Q: What does r2SCAN give for ordered Si-for-In substitution (1 per 8 In sites) in indium phosphide (InP) (F-43m, no. 216) (neutral In7SiP8 cell of symmetry F-43m, in tension along [111], other stresses relaxed)?
A: The shortest interatomic distance d(Si–P) at the highest stress for pairs that were neighbours before straining is 2.32 angstrom, the d$_{max}$(Si–P) at peak stress over pairs that are neighbors at zero strain is 3.11 angstrom, the shortest interatomic distance d(In–P) at the highest stress for pairs that were neighbours before straining is 2.53 angstrom and the d$_{max}$(In–P) at peak stress over pairs that are neighbors at zero strain is 2.96 angstrom.